Simulation summary

ordered Ga0.5Al0.5N (space group P3m1) was studied in PET-OMat-S (machine-learned potential), where its structural energy difference relative to the Pmn21 form equals 3.16 meV/atom.
TiVO4 (space group Cmmm) was studied in SevenNet-0 (machine-learned potential), where its structural energy difference relative to the Pmn21 form equals 0.55 meV/atom.
MnCdTe2 (space group I-42d) was studied in MACE-MPA-0 (machine-learned potential) (remark: not the ground state), where its structural energy difference relative to the Pmn21 form equals -6.66 meV/atom.
Within rSCAN, Cu2ZnSnS4 (space group I-4) (remark: doubtful: it includes the strain energy of another functional's geometry) is found to have a structural energy difference relative to the Pmn21 form of -8.68 meV/atom.
tin(II) oxide (space group Fm-3m) was studied in vdW-DF-cx, where its structural energy difference relative to the Pmn21 form equals 251.3 meV/atom.
Within PBEsol+D3(BJ), Ga2NAs (space group P-4m2) (remark: doubtful: it includes the strain energy of another functional's geometry) is found to have a structural energy difference relative to the Pmn21 form of 110.1 meV/atom.